DFT results

Calculations on Cu₂B₂Se₃S in C2, no. 5 with r2SCAN meta-GGA yield a hydrostatic pressure coefficient of the energy gap of -19.5 meV/GPa, a theoretical band gap volume deformation potential of 2.01 eV, a theoretical volume deformation potential of the minimum direct band gap of 2.01 eV and a K of 103 GPa.
Calculations on BaSrPdF6 in Aea2 with r2SCAN meta-GGA yield a hydrostatic pressure coefficient of the energy gap of 8.8 meV/GPa, a theoretical band gap volume deformation potential of -0.57 eV, a theoretical volume deformation potential of the minimum direct band gap of -0.44 eV and a K of 64.9 GPa.
With r2SCAN+rVV10, we obtain for In₄Br₇ in R3̄m, no. 166 a hydrostatic pressure coefficient of the energy gap of -124 meV/GPa, a theoretical band gap volume deformation potential of 1.79 eV and a K of 14.5 GPa.
Calculations on CoBa₃O₄ in C2/c, no. 15 with r2SCAN+U yield a hydrostatic pressure coefficient of the energy gap of -14.0 meV/GPa, a theoretical band gap volume deformation potential of 1.07 eV, a theoretical volume deformation potential of the minimum direct band gap of 0.39 eV, a d(log moment)/d(log volume) of 0.08 and a K of 76.0 GPa.